Simulation summary

Compound, Space group, System, Theory, Remark, Result
vanadium dioxide(A), P4/ncc, "(001) surface, VO2 termination above VO2, from the bulk band edges", r2SCAN+U, -, EA 4.5 eV
SrCd2Sb2, P-3m1, "(10-12) surface, Sb termination above Cd", r2SCAN+rVV10, -, directionally averaged tensile surface stress 0.1 N/m
h-boron nitride, -, "H interstitial defect, under the most favorable growth conditions for the defect", r2SCAN+rVV10 with HSE06 band edges, "The perfect crystal gains by a distortion that a defect or a carrier set off in another calculation, so it is probably unstable at 0 K, and these numbers are for the undistorted form", formation energy E_f of the defect with charge +1 for a Fermi level at the top of the valence band -0.22 eV; formation energy E_f of the defect with charge 0 for a Fermi level at the top of the valence band 3.18 eV; formation energy E_f of the defect with charge -1 for a Fermi level at the top of the valence band 5.40 eV
ordered W0.5Mo0.5O3, Amm2, "Mo–W antisite pair, charge: 0", r²SCAN, -, defect formation energy E_form of a closely spaced antisite pair 0.06 eV
Ti4NbBi4, I4/m, "(100) surface, ending in Bi over Ti", r²SCAN, -, directionally averaged tensile surface stress 0.6 N/m
scandium(III) selenide (Sc2Se3), P-3m1, -, r2SCAN+rVV10, -, ΔEf -1.9 eV/atom
ScAsS3, Pnma, "(001) surface, S termination above As, from the bulk band edges", HSE, -, VBM depth below vacuum 6.5 eV
TaAgAu, P4/nmm, "(001) surface, Ag termination above Au", r²SCAN, -, surface formation energy 0.9 J/m2
Ba2GeTe2Se2, P21/m, "(10-4) surface, Ba0.5Te0.5 (out of Ba2GeTe2Se2) termination above a half-occupied layer of Ba2GeTe2Se2, Ba1.5GeTe1.5Se2 (out of Ba2GeTe2Se2) and Ba2GeTe2Se2", r2SCAN+rVV10, -, surface formation energy 0.5 J/m2
orthorhombic La2TiO5, -, Al dopant on a Ti site, r2SCAN with HSE06 band edges, -, unpaired electron number in the q = +2 state 1; unpaired electron number in the q = +1 state 0.00; unpaired electron number in the q = -1 state 0.00
zinc-blende cadmium telluride, F-43m, complex of a P dopant on a Te site and a vacancy on the Te sublattice, r²SCAN, -, Eb (> 0 is attractive) for P_Te^{-} + V_Te^{2+} → (P_Te–V_Te)^{+} 0.61 eV
Ta2Co, I4/mcm, "(101) surface, Ta termination above Co", r²SCAN, -, directionally averaged tensile surface stress 2.6 N/m
LiMgAsO4, Pnma, "(100) surface, Mg termination above 2 O, from the bulk band edges", HSE, -, VBM depth below vacuum 7.2 eV
Ba2OTe, P4/nmm, "(101) surface, Te termination above Ba, from the bulk band edges", r2SCAN+rVV10, -, EA 3.2 eV
TaRhP, Pnma, "(100) surface, Ta termination above Rh", r²SCAN, -, workfunction 3.9 eV
MgAlSi, Pnma, "(001) surface, Mg termination above Si", r²SCAN, -, directionally averaged tensile surface stress 0.3 N/m
Co2ZnGa, I4/mmm, "(112) surface, Co2ZnGa termination above Co2ZnGa", r²SCAN, -, workfunction 4.5 eV
strontium metasilicate (SrSiO3), Pm-3m, N dopant on an O site, r2SCAN with HSE06 band edges, -, "zero-phonon line for electron capture in charge state 0 2.54 eV; relaxation energy E_rel (electron capture, initial charge 0) 1.27 eV; average vibrational quantum for electron capture by a centre of charge 0 77 meV; HR factor S, lower limit (e⁻ capture, charge state 0) 16.5; classical barrier for nonradiative electron capture in the 0 charge state 0.31 eV; free-to-bound emission peak (radiative electron capture, initial q = 0) 1.26 eV"
Sc2Pt, Pnma, "(100) surface, ending in Sc over Sc and Pt", r²SCAN, -, outward relaxation of surface Sc atoms relative to the slab center -0.34 angstrom
Ca3Al2Si2, Immm, "(013) surface, Ca termination above Al", r²SCAN, -, directionally averaged tensile surface stress 0.1 N/m
hafnium triselenide (HfSe3), Cmcm, "(110) surface, Se termination above Se and Hf, from the bulk band edges", HSE, -, VBM depth below vacuum 5.3 eV
monoclinic ZrO2, P21/c, Nb on Zr's site next to a vacancy of Zr, PBE0, the host may rearrange around Nb_Zr–v_Zr(+1); the host may rearrange around v_Zr(0); v_Zr can rearrange into a lower defect, Eb (> 0 is attractive) for Nb_Zr^{+} + V_Zr^{0} → (Nb_Zr–V_Zr)^{+} 0.21 eV
ordered Mg0.75Zn0.25O, Pmmm, "vacancy on the O sublattice, Wyck. 2s, x/a = 0.5, y/b = 0, z/c = 0.24", DD-RSH-CAM, further charges may be stable, (2+/+) CTL above the VBM 3.57 eV; (2+/+) CTL below the CBM 3.23 eV; (+/0) CTL above the VBM 4.18 eV; (+/0) CTL below the CBM 2.62 eV
ordered Ga0.125Al0.875N, Cm, N on the Ga site, DD-RSH-CAM, -, "zero-phonon line for electron capture in charge state +1 3.13 eV; relaxation energy E_rel (electron capture, initial charge +1) 0.91 eV; average vibrational quantum for electron capture by a centre of charge +1 66 meV; HR factor S, lower limit (e⁻ capture, charge state +1) 13.8; classical barrier for nonradiative electron capture in the +1 charge state 1.37 eV; free-to-bound emission peak (radiative electron capture, initial q = +1) 2.23 eV"
zinc-blende SiGe, F-43m, "P on Si's site next to interstitial F, an ordered alloy", HSE, P_Si–F_i(+2) can rearrange into a lower defect, metastable (2+/+) CTL above the VBM 0.34 eV; metastable (2+/+) CTL below the CBM 0.76 eV
rhombohedral antimony selenide, -, "(0001) surface, Se termination above Sb", r2SCAN+rVV10, -, outward relaxation of surface Se atoms relative to the slab center -0.01 angstrom
fluorite-type barium chloride, -, "(110) surface, a half-occupied layer of BaCl2 termination above BaCl2, from the bulk band edges", r2SCAN+rVV10, -, EA 1.0 eV
palladium diselenide (PdSe2), P21/c, "H interstitial defect, under the most favorable growth conditions for the defect", r2SCAN+rVV10 with HSE06 band edges, further charges may be stable, formation energy E_f of the defect with charge +1 for a Fermi level at the top of the valence band 0.93 eV; formation energy E_f of the defect with charge 0 for a Fermi level at the top of the valence band 1.59 eV; formation energy E_f of the defect with charge -1 for a Fermi level at the top of the valence band 2.25 eV
magnesium orthogermanate (Mg2GeO4), Imma, "F dopant on an O site, 8h site at (0, 0.01, 0.22)", r2SCAN with HSE06 band edges, -, unpaired electron number in the q = +1 state 0.00; unpaired electron number in the q = 0 state 1; unpaired electron number in the q = -1 state 0.00
HgZn2S3, Fdd2, "Li on Zn's site, site 8a at 0 0 0.5, in the growth that favours it most", r2SCAN with HSE06 band edges, -, formation energy E_f of the defect with charge +1 for a Fermi level at the top of the valence band 1.03 eV; formation energy E_f of the defect with charge 0 for a Fermi level at the top of the valence band 1.06 eV; formation energy E_f of the defect with charge -1 for a Fermi level at the top of the valence band 1.11 eV
ordered Hf0.5Ti0.5CuSn2, P4mm, -, r²SCAN, -, DOS at EF with SOC 0.56 per eV per atom
Bi6SeO12, R-3, interstitial H, r2SCAN with HSE06 band edges, further charges may be stable, (+/-) CTL above the VBM 1.32 eV; (+/-) CTL below the CBM 1.70 eV